Calculations on TaMoN in P4/nmm, no. 129 with PBEsol + Boltzmann transport (remark: the same calculation in r2SCAN missed its lab check; the phonons aren't converged; the lattice has imaginary phonons at 295 K in one or more functionals) yield an a-axis phonon-limited resistivity at 673 K of 20.7 μΩ cm, a ρph along the c axis at 673 K of 120 μΩ cm and a direction-averaged phonon-limited resistivity at 673 K of 28.6 μΩ cm.

With CCSD(T)//ωB97X-D3(BJ), we obtain for the GeF3⁻ + Cl dissociation channel of electron attachment to an isolated GeF3Cl molecule (remark: not checked against measurements) a thermochemical threshold Eth(0 K) of 0.31 eV.

Calculations on a Zn atom (neighbours O at 1.81, 1.91 and 2.06 Å; nearest metal In at 2.82 Å; 4.38 Å from the defect) at an O vacancy holding one H (charge 0; as H on metal; the missing O was bonded to 2 In, 1 Ga and 1 Zn; nearest metals Zn at 2.0 Å, Ga at 2.2 Å, In at 2.6 Å, In at 2.9 Å and Ga at 3.2 Å) in a-InGaZnO4 at a low density of 4.75 g/cm³ with LAK on r²SCAN geometries (remark: a learned potential made the glass; this form is never the stable one in HSE06) yield a s contribution to the local spin moment in the PAW sphere of 0.003 electrons, a l = 1 projected spin population in the atom's PAW augmentation sphere of 0.002 electrons and a d-orbital spin population in the atom's PAW sphere of 0.000 electrons.

With optB88-vdW//rev-vdW-DF2, we obtain for the reaction NiCl2* + Si* → NiCl* + SiCl* on Ni/Si-terminated NiSi(111) (remark: the same calculation in rev-vdW-DF2 missed its lab check) an ETS − EIS, with the reactants adsorbed separately as the initial state of 0.50 eV.

With r²SCAN-D4//PBE0-D3(BJ), we obtain for the gas-phase reaction SiMe2(NMe2)2 + H2O → SiMe(NMe2)2(OH) + CH4 a ΔH_rxn at 298 K of -118.6 kJ/mol.

Calculations on acetone adsorbed on methylated amorphous SiO2 (a model of SiOCH), with 2.8 Si-CH3 and 1.4 OH per nm² (1.45 nm² cell) with rev-vdW-DF2//r²SCAN+rVV10 (remark: not checked against measurements; one patch of a glass that a learned potential made; the slab may have a lower form) yield an energy of molecular adsorption, with negative values meaning bound of -0.79 eV.

With a collision-limit estimate on r²SCAN-D4//PBE0-D3(BJ), we obtain for the gas-phase reaction Sc(SH)3 → Sc(SH)2 + SH (remark: not checked against measurements) an upper limit of log10 k∞ (k∞ in s⁻¹) at 200 °C of -24.8, an upper limit of log10 k∞ (k∞ in s⁻¹) at 300 °C of -17.3 and an upper limit of log10 k∞ (k∞ in s⁻¹) at 400 °C of -12.1.

Calculations on the gas-phase addition MoO2Br2 + H2O → MoO(OH)2Br2 with ωB97M-V//ωB97X-D3(BJ) yield an Eckart κ(T) for the highest transition state at T = 100 °C of 4.9, an Eckart κ(T) for the highest transition state at T = 200 °C of 2.5, an Eckart κ(T) for the highest transition state at T = 300 °C of 1.8 and an Eckart κ(T) for the highest transition state at T = 400 °C of 1.5.

With PBEsol ΔSCF on r²SCAN+rVV10 geometries, we obtain for a surface O atom (bonded to Ti, and to Mo of the adsorbate; 0.3 Å above the adsorbate-free surface's top heavy atom) beside the adsorbed product of the step O-H* + MoO2Cl2 → O-MoO2Cl* + HCl on hydroxyl-covered anatase TiO2(001) with a terminal OH density of 4.7 × 10¹⁴ cm⁻² (surface concentration Γ = 0.78 nm⁻²) (remark: its lab check passed, but had no case like this; the real surface's full reconstruction is left out; the product may have lower forms) an O 1s binding energy (referenced to the vacuum level of the adsorbate-free surface, calibrated to one measured line) of 536.20 eV and a ΔEB(O 1s) relative to the substrate line of 0.51 eV.

Calculations on an O atom (bonded to 3 Ga at 1.86 to 1.89 Å) in indium gallium oxide (amorphous, 1 In per 5 Ga) (pristine structure from quench run 2) with r²SCAN with semicore states (remark: such values missed their lab check; a learned potential made the glass) yield a ¹⁷O quadrupole coupling C_Q (eQV_zz/h) of 5.01 MHz.

With PBEsol ΔSCF on r²SCAN+rVV10 geometries, we obtain for a C atom (bonded to 2 H, C and I) of intact adsorbed EtI on bare Cu(111) (coverage 1.14 per nm²) (remark: its lab check passed, but had no case like this) a C 1s core-level binding energy (CLBE, Fermi-level reference, aligned to one measured peak) of 284.39 eV.

With HSE06, we obtain for an O vacancy near the interface of amorphous SiO2 on amorphous InGaZnO4 (model 2) (3.4 Å into the amorphous InGaZnO4 from interface 2, total charge 0, reaction: the O vacancy + H2 → 2 H on its cations) (remark: one path at one site in one model; not checked against measurements) a forward energy barrier of 0.56 eV, a reverse reaction barrier of 0.81 eV and a total-energy change from initial to final state of -0.25 eV.

With r²SCAN+rVV10//rev-vdW-DF2, we obtain for the reaction chd* → cyclo[CH2CHCHCHCHCH]* + H* on Ir(211) (chd: 1,3-cyclohexadiene) (remark: the same calculation in rev-vdW-DF2 missed its lab check) an activation energy from the adsorbed reactant of 0.47 eV and an ETS relative to the gas-phase reactant of -3.42 eV.

Calculations on the reaction RuO4 → RuO3* + O* at a full inhibitor layer of hexanethiol (bound by HexSH → C6H13S* + ½ H2; 5.7 per nm²) on clean Ru(0001) surface (1.57 nm² supercell) with r²SCAN+rVV10 (remark: other bonds change too; the inhibitors move aside, over an unknown barrier) yield a smaller reactive Ru-O separation at the transition state of 1.98 Å and a longer active Ru-O distance in the transition state of 2.51 Å.

With optB88-vdW//rev-vdW-DF2, we obtain for SiHCH3 adspecies on the Si termination of NbSi2(10-12) (remark: the same calculation in rev-vdW-DF2 missed its lab check) a reaction energy to form it from the gases CH4, SiH4 and H2 of -0.56 eV.

Calculations on wurtzite ZnO containing 25 at.% cadmium relative to total cations ((0001) thin film under +2% biaxial strain, one quasirandom Zn36Cd12O48 supercell, monodomain state) with r²SCAN (remark: not checked against measurements) yield a piezoelectric stress coefficient e33 of 1.73 C m⁻², a piezoelectric stress coefficient e31 of -0.50 C m⁻², a piezoelectric stress coefficient e15 of -0.43 C m⁻² and an e31,f of -1.68 C m⁻².

With scalar-relativistic PBE0, we obtain for the molybdenum–iodine neutral-atom pair in isolation (lowest state found, referenced to the free atoms) (remark: not checked against measurements) an interaction energy at a separation of 1.4 Å of 55.26 eV, an interaction energy at a separation of 1.5 Å of 36.57 eV, an interaction energy at a separation of 1.6 Å of 23.81 eV, an interaction energy at a separation of 1.8 Å of 8.988 eV, an interaction energy at a separation of 2 Å of 1.971 eV and an interaction energy at a separation of 2.2 Å of -1.205 eV.

With transition-state theory on r²SCAN+rVV10, we obtain for one He atom in low-k organosilicate glass (SiCOH) with a 2:3 CH3:Si ratio (Si27C18O45H54 supercell) (single-cell bottleneck, center-to-nearest-atom distance 2.15 Å in the pristine glass, closest approach 2.47 Å between He and H) (remark: not checked against measurements; the glass is a bond-switching model; the gas only turns or shifts at the saddle; a lower path may be missing; uncertain by an order of magnitude or more; a real film may be far more permeable) a log10(P in mol/m/s/Pa) for the given cell, dilute-gas regime, 25 °C of -13.3, a log10(P in mol/m/s/Pa) for the given cell, dilute-gas regime, 200 °C of -12.8 and a log10(P in mol/m/s/Pa) for the given cell, dilute-gas regime, 400 °C of -12.5.

Calculations on Al on Mg's site in MgO in Fm-3m (charge +1) with r²SCAN (remark: such values missed their lab check) yield an initial-state contribution to the O 1s XPS binding-energy shift from the pristine crystal, averaged over 6 atoms 2.0 Å from the defect centre of 0.80 eV.

Calculations on an ordered monolayer of the phosphonic acid C10H6F17O3P (R-PO(OH)2 → RPO3H* + H*, R = 1H,1H,2H,2H-perfluorodecyl, H* on a surface anion) on pristine m-HfO2(-111) with r²SCAN+rVV10 on rev-vdW-DF2 geometries (remark: not checked against measurements; a small difference, which magnifies errors; at one density or more, protons moved, so the layer isn't quite the equation's product) yield a differential reaction energy per molecule from 2.29 to 3.44 molecules/nm² (negative = favorable) of -2.9 eV.

Calculations on Cl_S in free-standing monolayer 1T-ZrS2 with HSE06 (remark: such sites, shapes and spins missed their lab check) yield a total spin magnetisation (q = +1) of 0.0 μB, a nearest-neighbour Cl–Zr distance in charge state +1 of 2.73 Å and a Bader charge of Cl for the defect in charge state +1 of -0.72 e.

Calculations on an S atom (in C4H4S; bonded to C, and to 2 Co of the surface) of reacted thiophene (rearranged) on clean Co(0001) surface (surface concentration Γ = 1.19 nm⁻²) with RPBE ΔSCF on r²SCAN+rVV10 geometries (remark: not checked against measurements; other products may be lower) yield a core-level S 2p3/2 binding-energy shift (relative to S bonded to 2 C in gaseous thiophene, after adding the adsorbate-free surface's work function) of -2.70 eV.

With PBEsol + defect scattering theory, we obtain for Hf on Ni's site in NiAl in Pm-3m (remark: not checked against measurements) a dρ_0/dc (c → 0) of 17.8 μΩ cm per at.%.

Calculations on Al(CH3CH(CH2)CH3)2(CH3O) adsorbed on Al-terminated Al3Ta(110) with RPBE//rev-vdW-DF2 (remark: the same calculation in rev-vdW-DF2 missed its lab check; a bond is so stretched that an adsorbate may be little more than its pieces; some starts fell apart, so it may be short-lived) yield a chemisorption or physisorption energy (negative if bound) of -0.74 eV and a formation energy relative to Al(s), CH4(g), H2O(g) and H2(g) of 6.29 eV.